First-principles data

## Nb4CN3 (Pmm2), +3.38% shear strain between [100] and [001]
PET-MAD-S 1.6 (machine-learned potential) results
strain energy: 6.487 meV/atom
shearing stress: 5.622 GPa

## 21R-SiC (No. 160), under biaxial strain of +1% in the (0001) plane
EDIP (force field) results
strain energy: 3.231 meV/atom
mean in-plane stress σ_∥ (positive = tensile): 4.942 GPa

## low cristobalite (SiO2), ε_biax = +3% in the (110) plane, all other strains zero
Tersoff (force field) results
strain energy: 8.872 meV/atom
mean in-plane stress σ_∥ (positive = tensile): 3.105 GPa

## In2Ga2Se3Te (No. 156), under biaxial strain of +0.5% in the (0001) plane
LDA results
strain energy: 0.361 meV/atom
mean in-plane stress σ_∥ (positive = tensile): 0.380 GPa

## SiGe (No. 194), uniaxial [11-20] strain of +1.2%
PET-OMat-S (machine-learned potential) results
strain energy: 1.195 meV/atom
uniaxial normal stress (compression negative): 1.494 GPa

## Zn2SnSiO6 (No. 146), under biaxial strain of +1.2% in the (0001) plane
PBEsol results
strain energy: 3.629 meV/atom
mean in-plane stress σ_∥ (positive = tensile): 5.017 GPa

## WMoO6 (Cmm2), +1.5% uniaxial strain along [010], other dimensions held
SevenNet-l3i5 (machine-learned potential) results
strain energy: 1.984 meV/atom
uniaxial normal stress (compression negative): 2.828 GPa

## CoAgCu2 (No. 25), uniaxial [001] strain of +1.6%
EAM (force field) results
strain energy: 0.860 meV/atom
uniaxial normal stress (compression negative): 1.309 GPa

## In4NAs3 (No. 25), under biaxial strain of +2% in the (010) plane
CHGNet 0.3.0 (machine-learned potential) results
strain energy: 2.486 meV/atom
mean in-plane stress σ_∥ (positive = tensile): 0.785 GPa

## Ba2TiSnO6 (No. 123), uniaxial [110] strain of +3%
rigid-ion Morse (force field) results
strain energy: 8.373 meV/atom
uniaxial normal stress (compression negative): 6.547 GPa

## zinc-blende GaSb (F-43m), +3% biaxial strain in the (001) plane
PW91 results
strain energy: 11.51 meV/atom
mean in-plane stress σ_∥ (positive = tensile): 2.095 GPa

## SnSi2O6 (No. 5), uniaxial [100] strain of -1%
LDA results
strain energy: 0.215 meV/atom
uniaxial normal stress (compression negative): -0.316 GPa

## Y2CdP2Br2 (No. 160), ε_biax = +1.5% in the (0001) plane, all other strains zero
PBE results
strain energy: 3.658 meV/atom
mean in-plane stress σ_∥ (positive = tensile): 1.367 GPa

## GaBP2 (No. 160), under biaxial strain of -1.5% in the (0001) plane
LAK results
strain energy: 6.263 meV/atom
mean in-plane stress σ_∥ (positive = tensile): -3.994 GPa

## rock-salt ZrN, under biaxial strain of +1% in the (001) plane
PET-MAD-S 1.6 (machine-learned potential) results
strain energy: 3.919 meV/atom
mean in-plane stress σ_∥ (positive = tensile): 4.989 GPa

## InGaAl2O6 (No. 146), under biaxial strain of -0.5% in the (0001) plane
MACE-MPA-0 (machine-learned potential) results
strain energy: 0.695 meV/atom
mean in-plane stress σ_∥ (positive = tensile): -2.265 GPa

## GeSi3 (Cm), +0.5% uniaxial strain along [100]
Tersoff (force field) results
strain energy: 0.223 meV/atom
uniaxial normal stress (compression negative): 0.700 GPa

## TiTaN2 (P4/mmm), +1% biaxial strain in the (001) plane
AM05 results
remark: doubtful
strain energy: 4.458 meV/atom

## Al6P3As2Sb (C2), +1.2% shear strain between [010] and [001]
MACE-MPA-0 (machine-learned potential) results
strain energy: 0.533 meV/atom
shearing stress: 0.624 GPa

## C, 2D sheet, isotropic in-plane strain of +1.6%
SCAN results
strain energy: 16.90 meV/atom
mean in-plane stress (σ_xx + σ_yy)/2 (negative in compression): 6.426 N/m

## Cd7SSe2Te4 (No. 8), under biaxial strain of -1.6% in the (001) plane
SevenNet-0 (machine-learned potential) results
strain energy: 1.692 meV/atom
mean in-plane stress σ_∥ (positive = tensile): -0.531 GPa

## Ga2BAs3 (No. 156), under biaxial strain of +1% in the (0001) plane
r2SCAN results
strain energy: 2.210 meV/atom
mean in-plane stress σ_∥ (positive = tensile): 1.822 GPa

## Cr2O3 (R-3c), +1.2% shear strain between [11-20] and [1-100]
PET-OMat-S (machine-learned potential) results
strain energy: 0.458 meV/atom
shearing stress: 1.208 GPa

## Mg2SnGeO6 (Cm), +1.6% biaxial strain in the (100) plane, other dimensions held
PBEsol results
strain energy: 4.806 meV/atom
mean in-plane stress σ_∥ (positive = tensile): 4.339 GPa

## YScInN3 (No. 12), strained +1.5% in shear between [010] and [001]
r2SCAN results
strain energy: 1.223 meV/atom
shearing stress: 2.012 GPa

## Al2O3 (R-3), -0.8% biaxial strain in the (0001) plane
rigid-ion Morse (force field) results
strain energy: 2.213 meV/atom
mean in-plane stress σ_∥ (positive = tensile): -5.200 GPa

## ScTaO4 (P21), -0.5% uniaxial strain along [100]
PET-MAD-S 1.6 (machine-learned potential) results
strain energy: 0.227 meV/atom
uniaxial normal stress (compression negative): -1.330 GPa

## MnFeNi6 (No. 123), under biaxial strain of -3.6% in the (001) plane
MEAM (force field) results
strain energy: 25.50 meV/atom
mean in-plane stress σ_∥ (positive = tensile): -10.74 GPa

## CdSiSeTe2 (No. 160), under biaxial strain of -3.6% in the (0001) plane
LDA results
strain energy: 23.88 meV/atom
mean in-plane stress σ_∥ (positive = tensile): -4.537 GPa

## NaLiNb2O6 (No. 146), under biaxial strain of +2% in the (0001) plane
CHGNet 0.3.0 (machine-learned potential) results
strain energy: 3.395 meV/atom
mean in-plane stress σ_∥ (positive = tensile): 2.193 GPa

## Ir2Pd (No. 139), uniaxial strain ∥ [001]: -3%, transverse dimensions constant
PET-OMAD-S (machine-learned potential) results
strain energy: 18.33 meV/atom
uniaxial normal stress (compression negative): -14.40 GPa

## TiNiAl2 (No. 139), uniaxial [001] strain of +3%
MEAM (force field) results
remark: doubtful: it relaxed to a cell whose proportions differ from the given one's by over 8%
strain energy: 1.591 meV/atom
uniaxial normal stress (compression negative): 0.983 GPa